Computed values

crystal, case, functional, remark, absolute height of the 1st of 2 peaks in the oxygen K-edge absorption spectrum [Mb], σ_abs at O K-edge peak 2 of 2 [Mb]
amorphous Ga-Zn oxide (Ga:Zn = 5:1), "O atom (neighbours Ga at 1.90 Å (which has 6 O), Ga at 1.92 Å (5 O), Zn at 2.09 Å (4 O), Ga at 2.13 Å (6 O)), defect-free, quenched sample 7, 1 eV broadening, energy scale calibrated to ZnO's measured peak", r²SCAN with half a core hole, not checked against measurements; a learned potential made the glass, 1.33, 1.00